Simulation summary

Q: What does r²SCAN molecular dynamics give for the recoil ejection of F from the surface of initially bare TiN(100), then modified (N replaced by 3 F: 1.4 per nm²) (kick along the outward normal to the F atom, which has 1 F-Ti bond to the surface and is outermost, 0.71 nm² cell at 0 K) (remark: not checked against measurements; the fragment may still share charge with the slab where its flight was stopped; from the kinematics of one elastic head-on hit from behind, so not a sputtering threshold)?
A: The minimum He ion energy to give the threshold recoil is 10.8 eV, the minimum Ne ion energy to give the threshold recoil is 6.24 eV, the minimum Ar ion energy to give the threshold recoil is 7.14 eV, the minimum Kr ion energy to give the threshold recoil is 10.3 eV, the minimum Xe ion energy to give the threshold recoil is 14.1 eV and the minimum electron energy to give the threshold recoil is 51.4 keV.

Q: What does r²SCAN molecular dynamics give for the recoil ejection of Al from the surface of bare α-Al2O3(0001) (kick 25° from the outward normal at a random open azimuth to the Al atom, which has 3 Al-O bonds to the surface and is outermost, 1.37 nm² cell at 0 K) (remark: not checked against measurements; from the kinematics of one elastic head-on hit from behind, so not a sputtering threshold)?
A: The minimum He ion energy to give the threshold recoil is 40.1 eV, the minimum Ne ion energy to give the threshold recoil is 18.4 eV, the minimum Ar ion energy to give the threshold recoil is 18.7 eV, the minimum Kr ion energy to give the threshold recoil is 24.5 eV, the minimum Xe ion energy to give the threshold recoil is 31.9 eV and the minimum electron energy to give the threshold recoil is 187 keV.

Q: What does r²SCAN molecular dynamics give for the recoil ejection of H from the surface of amorphous SiO2 with 2.1 OSiMe3 and 2.1 OH per nm² (kick along the outward normal to the H atom, which has 1 H-C bond to the surface and is outermost, 1.45 nm² cell at 0 K) (remark: not checked against measurements; a learned potential made the glass; from the kinematics of one elastic head-on hit from behind, so not a sputtering threshold)?
A: The minimum He ion energy to give the threshold recoil is 7.52 eV, the minimum Ne ion energy to give the threshold recoil is 26.7 eV, the minimum Ar ion energy to give the threshold recoil is 50.3 eV, the minimum Kr ion energy to give the threshold recoil is 103 eV, the minimum Xe ion energy to give the threshold recoil is 160 eV and the minimum electron energy to give the threshold recoil is 2.22 keV.

Task: estimate the r²SCAN molecular dynamics result for the recoil ejection of Cu from the surface of bare Cu(110) (kick along the outward normal to the Cu atom, which has 11 Cu-Cu bonds to the surface and lies 1.14 Å below the highest atom, 0.72 nm² cell at 0 K) (remark: this method missed its lab check on differences between elements' cohesive energies; may be off, as the trajectory didn't conserve energy well; it probably has to squeeze past another atom; from the kinematics of one elastic head-on hit from behind, so not a sputtering threshold).
Answer: minimum He ion energy to give the threshold recoil 25.9 eV, minimum Ne ion energy to give the threshold recoil 7.89 eV, minimum Ar ion energy to give the threshold recoil 6.09 eV, minimum Kr ion energy to give the threshold recoil 5.88 eV, minimum Xe ion energy to give the threshold recoil 6.56 eV and minimum electron energy to give the threshold recoil 146 keV

Q: What does r²SCAN molecular dynamics give for the recoil ejection of Cl from the surface of slab of Si(100)-(2×1) with each dimer atom capped by one H and 0.8 caps per nm² subsequently exchanged for Cl (kick along the outward normal to the Cl atom, which has 1 Cl-Si bond to the surface and is outermost, 1.18 nm² cell at 0 K) (remark: this method missed its lab check on differences between elements' cohesive energies; from the kinematics of one elastic head-on hit from behind, so not a sputtering threshold)?
A: The minimum He ion energy to give the threshold recoil is 13.5 eV, the minimum Ne ion energy to give the threshold recoil is 5.33 eV, the minimum Ar ion energy to give the threshold recoil is 4.95 eV, the minimum Kr ion energy to give the threshold recoil is 5.90 eV, the minimum Xe ion energy to give the threshold recoil is 7.36 eV and the minimum electron energy to give the threshold recoil is 74.2 keV.

Task: estimate the r²SCAN molecular dynamics result for the recoil ejection of F from the surface of (110) surface of tungsten, initially bare, with 10.6 fluorine atoms added per square nanometer (kick along the outward normal to the F atom, which has 2 F-W bonds to the surface and is outermost, 0.85 nm² cell at 0 K) (remark: this method missed its lab check on differences between elements' cohesive energies; from the kinematics of one elastic head-on hit from behind, so not a sputtering threshold).
Answer: minimum He ion energy to give the threshold recoil 9.33 eV, minimum Ne ion energy to give the threshold recoil 5.37 eV, minimum Ar ion energy to give the threshold recoil 6.14 eV, minimum Kr ion energy to give the threshold recoil 8.90 eV, minimum Xe ion energy to give the threshold recoil 12.1 eV and minimum electron energy to give the threshold recoil 44.5 keV

Task: estimate the r²SCAN molecular dynamics result for the recoil ejection of O from the surface of bare m-HfO2(-111) surface (kick along the outward normal to the O atom, which has 3 O-Hf bonds to the surface and lies 0.46 Å below the highest atom, 1.31 nm² cell at 0 K) (remark: not checked against measurements; from the kinematics of one elastic head-on hit from behind, so not a sputtering threshold).
Answer: minimum He ion energy to give the threshold recoil 16.2 eV, minimum Ne ion energy to give the threshold recoil 10.5 eV, minimum Ar ion energy to give the threshold recoil 12.7 eV, minimum Kr ion energy to give the threshold recoil 19.3 eV, minimum Xe ion energy to give the threshold recoil 26.8 eV and minimum electron energy to give the threshold recoil 70.8 keV

Q: What does r²SCAN molecular dynamics give for the recoil ejection of Al from the surface of uncovered NiAl(110) substrate (kick along the outward normal to the Al atom, which has 6 Al-Ni and 4 Al-Al bonds to the surface and is outermost, 0.92 nm² cell at 0 K) (remark: not checked against measurements; from the kinematics of one elastic head-on hit from behind, so not a sputtering threshold)?
A: The minimum He ion energy to give the threshold recoil is 14.3 eV, the minimum Ne ion energy to give the threshold recoil is 6.55 eV, the minimum Ar ion energy to give the threshold recoil is 6.67 eV, the minimum Kr ion energy to give the threshold recoil is 8.71 eV, the minimum Xe ion energy to give the threshold recoil is 11.3 eV and the minimum electron energy to give the threshold recoil is 73.6 keV.